crystal, case, method, remark, "most-stable-site segregation energy, bulk RuAl same-site reference, negative when bound [eV]"
interstitial N at the Σ3 (112)[1-10] symmetric tilt grain boundary in CsCl-type RuAl, 1.15 solute atoms per nm², PBEsol, not checked against measurements, -1.06